Simulation summary

Q: What does LAK give for TaAu3 in P63/mmc, hexagonal (on the lattice of TaRh3) (remark: doubtful: the average over energy may be far from the value at the Fermi level itself, and can even change the other way)?
A: The density of states within about 0.2 eV of the Fermi energy is 0.627 states/eV per atom.

Q: What does DFT (LDA) give for Y2PtCuAl4 in Amm2, orthorhombic (on the lattice of Sc2PtCuAl4)?
A: The density of states within about 0.2 eV of the Fermi energy is 0.280 states/eV per atom.

Task: estimate the vdW-DF-cx result for IrSnSe4 in C2/m, monoclinic (+1.6% biaxial strain in the (100) plane, other dimensions held).
Answer: density of states within about 0.2 eV of the Fermi energy 0.657 states/eV per atom, strain energy 5.696 meV per atom and mean in-plane stress σ_∥ (positive = tensile) 2.324 GPa

Q: What does DFT-HSE06 give for Au5Cu in P-3m1, trigonal?
A: The density of states within about 0.2 eV of the Fermi energy is 0.238 states/eV per atom.

Task: estimate the DFT (LDA) result for ZrVN2 in Pmma, orthorhombic (on the lattice of ZrTiN2).
Answer: density of states within about 0.2 eV of the Fermi energy 0.726 states/eV per atom, electron spin polarization in an energy window around E_F 2.78 % and maximum site-projected spin moment 0.283 μB

Task: estimate the DFT-r2SCAN result for RhCu4Al3 in P3m1, trigonal.
Answer: density of states within about 0.2 eV of the Fermi energy 0.336 states/eV per atom

Task: estimate the r2SCAN+SOC result for Ga2Al3P3Sb2 in R3m, rhombohedral (on the lattice of Ga2Al3P3As2).
Answer: density of states within about 0.2 eV of the Fermi energy 0.039 states/eV per atom

Task: estimate the DFT-r2SCAN result for V2FePd5 in I4/mmm, tetragonal.
Answer: density of states within about 0.2 eV of the Fermi energy 0.781 states/eV per atom, electron spin polarization in an energy window around E_F -1.42 % and maximum site-projected spin moment 3.575 μB

Q: What does WC give for Nb6InSn in Pm-3?
A: The density of states within about 0.2 eV of the Fermi energy is 1.539 states/eV per atom.

Q: What does DFT-HSE06 give for Zr2LiS4 in P2/m (on the lattice of Zr2InS4)?
A: The density of states within about 0.2 eV of the Fermi energy is 0.308 states/eV per atom.

Q: What does DFT-r2SCAN give for Ru6AlSi in P4/mmm?
A: The density of states within about 0.2 eV of the Fermi energy is 1.557 states/eV per atom.

Task: estimate the DFT-HSE06 result for NiB in I41/amd, tetragonal.
Answer: density of states within about 0.2 eV of the Fermi energy 0.412 states/eV per atom

Task: estimate the vdW-DF-cx result for Mg3Sc4Ru in P4/mmm, tetragonal.
Answer: density of states within about 0.2 eV of the Fermi energy 0.799 states/eV per atom

Q: What does revTPSS give for W3VC4 in Cmm2, orthorhombic?
A: The density of states within about 0.2 eV of the Fermi energy is 0.409 states/eV per atom.

Q: What does DFT (LDA) give for TiCu2 in Fd-3m, cubic?
A: The density of states within about 0.2 eV of the Fermi energy is 1.420 states/eV per atom and the electron spin polarization in an energy window around E_F is 41.23 %.

Task: estimate the DFT-HSE06 result for B19′ NiTi (-2% uniaxial strain along [100]).
Answer: density of states within about 0.2 eV of the Fermi energy 0.237 states/eV per atom, Fermi-surface average of v_F 4.002 10⁵ m/s, strain energy 3.064 meV per atom and σ (uniaxial, tension positive) -3.928 GPa